Calculated properties

- ScAuSi (#62): r²SCAN resistivity times mean free path along worst axis 114 ×10⁻¹⁶ Ω m²
- VNiZn (#59): r²SCAN resistivity times mean free path along worst axis 26.8 ×10⁻¹⁶ Ω m²
- LaFe4B (#191): r²SCAN resistivity times mean free path along worst axis 20.2 ×10⁻¹⁶ Ω m², spin polarisation of current 50 %
- Ba8PdAu4 (#166): r²SCAN resistivity times mean free path along worst axis 50.7 ×10⁻¹⁶ Ω m²
- ZrNi6Ga6 (Immm): r²SCAN resistivity times mean free path along worst axis 24.4 ×10⁻¹⁶ Ω m², spin polarisation of current -2 %
- BaCr2As2 (I4/mmm): r²SCAN resistivity times mean free path along worst axis 61.7 ×10⁻¹⁶ Ω m²
- TaW2 (#63): r²SCAN resistivity times mean free path along worst axis 13.4 ×10⁻¹⁶ Ω m²
- ZrRh3Si2 (#12): r²SCAN resistivity times mean free path along worst axis 46.4 ×10⁻¹⁶ Ω m²
- MgPd14Bi (#123): r²SCAN resistivity times mean free path along worst axis 13.2 ×10⁻¹⁶ Ω m²
- Ni6RhZn2 (#12): r²SCAN resistivity times mean free path along worst axis 10.9 ×10⁻¹⁶ Ω m², spin polarisation of current 62 %
- Cr2B (Pnma): r²SCAN resistivity times mean free path along worst axis 22.2 ×10⁻¹⁶ Ω m²
- Zr2Cu2GeSiP2 (#115): r²SCAN resistivity times mean free path along worst axis 65.4 ×10⁻¹⁶ Ω m²
- La4Zn3 (#166): r²SCAN resistivity times mean free path along worst axis 18.0 ×10⁻¹⁶ Ω m²
- Ti6TaIn (#166): r²SCAN resistivity times mean free path along worst axis 21.9 ×10⁻¹⁶ Ω m², spin polarisation of current -2 %
- V6SiC4 (#63): r²SCAN resistivity times mean free path along worst axis 26.1 ×10⁻¹⁶ Ω m²
- LaCuZn (#62): r²SCAN resistivity times mean free path along worst axis 28.8 ×10⁻¹⁶ Ω m²
- Ba3Pd2Au2Ge4 (#71): r²SCAN resistivity times mean free path along worst axis 41.7 ×10⁻¹⁶ Ω m²
- ZrTaO4 (#14): r²SCAN resistivity times mean free path along worst axis 20.9 ×10⁻¹⁶ Ω m², spin polarisation of current 32 %
- ScMgSn (P4/nmm): r²SCAN resistivity times mean free path along worst axis 44.3 ×10⁻¹⁶ Ω m²
- ScMg4Ag (#123): r²SCAN resistivity times mean free path along worst axis 22.2 ×10⁻¹⁶ Ω m²
- Ba2AgAu2 (#12): r²SCAN resistivity times mean free path along worst axis 40.3 ×10⁻¹⁶ Ω m²
- PtAsS (#29): r²SCAN resistivity times mean free path along worst axis 32.3 ×10⁻¹⁶ Ω m²
- Ni3Cu4Au2 (#12): r²SCAN resistivity times mean free path along worst axis 13.8 ×10⁻¹⁶ Ω m², spin polarisation of current 43 %
- Sc2MgPd2Zn2 (#12): r²SCAN resistivity times mean free path along worst axis 18.9 ×10⁻¹⁶ Ω m²
- SrPtAl2 (Cmcm): r²SCAN resistivity times mean free path along worst axis 22.9 ×10⁻¹⁶ Ω m²
- La3AgAl3Si2 (#189): r²SCAN resistivity times mean free path along worst axis 40.0 ×10⁻¹⁶ Ω m²
- Mg2Fe3Ge (P63/mmc): r²SCAN resistivity times mean free path along worst axis 54.2 ×10⁻¹⁶ Ω m²
- Sc3Ti (#194): r²SCAN resistivity times mean free path along worst axis 27.3 ×10⁻¹⁶ Ω m²
- Ba2Sc2Sb2S (#139): r2SCAN+rVV10 resistivity times mean free path along worst axis 51.4 ×10⁻¹⁶ Ω m², spin polarisation of current 12 %
- TiTa2Nb2 (C2/m): r²SCAN resistivity times mean free path along worst axis 6.60 ×10⁻¹⁶ Ω m²
- Sc4Mg5In (#12): r²SCAN resistivity times mean free path along worst axis 22.6 ×10⁻¹⁶ Ω m², spin polarisation of current 2 %
- Hf2NiSi (#11): r²SCAN resistivity times mean free path along worst axis 22.9 ×10⁻¹⁶ Ω m²